First-principles data

Formula & Symmetry & Theory & Formation energy from the elements [eV per atom] \\
\hline
P$_{4}$Se$_{4}$ & C2/c, no. 15 & r2SCAN+D4 & -0.03 \\